Calculated properties

With optB88-vdW//rev-vdW-DF2, we obtain for CHOH adsorbed on Mo(110) precovered with 2.7 N(CH3)2 per nm² (1.12 nm² cell) (remark: the same calculation in rev-vdW-DF2 missed its lab check on clean surfaces; an adsorbed state may be short-lived) a change in adsorption energy from the clean surface (positive if weaker) of -0.03 eV.
Calculations on Ru(CH2CHCH2)2(cod) adsorbed on Ru(0001) precovered with 10.1 H per nm² (1.59 nm² cell, cod: 1,5-cyclooctadiene) with RPBE//rev-vdW-DF2 (remark: the same calculation in rev-vdW-DF2 missed its lab check on clean surfaces; it may split as it lands; the search may have missed a lower arrangement of the layer) yield a change in adsorption energy from the clean surface (positive if weaker) of 0.09 eV.
Calculations on Al(CH3CH(CH2)CH3)3 adsorbed on Al-terminated RuAl(100) precovered with 2.5 (Cp) per nm² (slab cell with a surface area of 1.61 nm²) with RPBE//rev-vdW-DF2 (remark: the same calculation in rev-vdW-DF2 missed its lab check on clean surfaces; it binds differently on the clean surface) yield a change in adsorption energy from the clean surface (positive if weaker) of 0.43 eV.
Calculations on NH2 on the Ir(211) surface at a hexafluoroacetylacetonate precoverage of 1.6 nm⁻² (1.82 nm² cell, hfac: hexafluoroacetylacetonate) with optB88-vdW//rev-vdW-DF2 (remark: the same calculation in rev-vdW-DF2 missed its lab check on clean surfaces; the clean surface's cell may differ in width) yield a change in adsorption energy from the clean surface (positive if weaker) of -0.09 eV.
Calculations on MoO2Cl2(ads) on Mo3Si(110) (Si-term., 3.7 N(CH3)2/nm² preadsorbed) (slab cell with a surface area of 1.35 nm²) with RPBE//rev-vdW-DF2 (remark: the same calculation in rev-vdW-DF2 missed its lab check on clean surfaces; the layer rearranges into a higher form than its reference, and a lower one may exist; it may split as it lands; the search may have missed a lower arrangement of the layer) yield a change in adsorption energy from the clean surface (positive if weaker) of 1.50 eV.
With optB88-vdW//rev-vdW-DF2, we obtain for NH3 adsorbed on a Rh(111) slab already carrying 2.5 Me-amd per nm² (1.57 nm² cell, Me-amd: N,N'-dimethylacetamidinate) (remark: the same calculation in rev-vdW-DF2 missed its lab check on clean surfaces; the clean surface's cell may differ in width) a change in adsorption energy from the clean surface (positive if weaker) of 0.26 eV.
Calculations on Si2H6(ads) on NbSi2(10-12) (Si-term., 7.8 CH3O/nm² preadsorbed) (slab cell with a surface area of 1.53 nm²) with optB88-vdW//rev-vdW-DF2 (remark: the same calculation in rev-vdW-DF2 missed its lab check on clean surfaces; the surface itself rearranges; an adsorbed state may be short-lived; it may split as it lands; it binds differently on the clean surface) yield a change in adsorption energy from the clean surface (positive if weaker) of 0.42 eV.
Calculations on SiH3N(CH3)2 adsorbed on Si-terminated tetragonal MoSi2(112) precovered with 4.0 N(CH3)2 per nm² (1.24 nm² cell) with r2SCAN+rVV10//rev-vdW-DF2 (remark: the same calculation in rev-vdW-DF2 missed its lab check on clean surfaces; it binds differently on the clean surface) yield a change in adsorption energy from the clean surface (positive if weaker) of 0.98 eV.
With RPBE//rev-vdW-DF2, we obtain for Cu(hfac)(vtms) adsorbed on Al-terminated θ-CuAl2(001) precovered with 13.7 H per nm² (1.83 nm² cell, hfac: hexafluoroacetylacetonate, vtms: vinyltrimethylsilane, SiC5H12) (remark: the same calculation in rev-vdW-DF2 missed its lab check on clean surfaces; the surface itself rearranges; the layer rearranges into a higher form than its reference, and a lower one may exist; it may split as it lands; may include a further rebuilding of the surface; it binds differently on the clean surface) a change in adsorption energy from the clean surface (positive if weaker) of 1.14 eV.
With rev-vdW-DF2, we obtain for Si2Cl6 adsorbed on Ni/Si-terminated NiSi(111) precovered with 1.9 acac per nm² (1.54 nm² cell, acac: acetylacetonate) (remark: this method missed its lab check on clean surfaces; the clean surface's cell may differ in width) a change in adsorption energy from the clean surface (positive if weaker) of -0.09 eV.